Computed values

formula & space group & case & method & remark & formation energy [eV] \\
\hline
Li3AgBe4P4 & I4mm & neutral P vacancy (site 1 of 3), 24-atom cell, from the pure elements & MACE-MPA-0 (machine-learned potential) & - & 1.44 \\
ZrSnS$_3$Se & No. 156 & V$_{S}^{0}$ defect (site 2 of 3), 24-atom cell, chemical potentials of the pure elements & PBE+D3(BJ) & - & 3.88 \\
Nb3Rh & Pm-3n & neutral Rh vacancy, 32-atom cell, Rh-rich & DFT-PBE & - & 4.46 \\
Mg$_5$Zn$_2$O$_7$ & No. 12 & V$_{O}^{0}$ defect (next to 4 Mg and 2 Zn), 42-atom cell, chemical potentials of the pure elements & revTPSS & doubtful: it includes the strain energy of another functional's geometry & 5.49 \\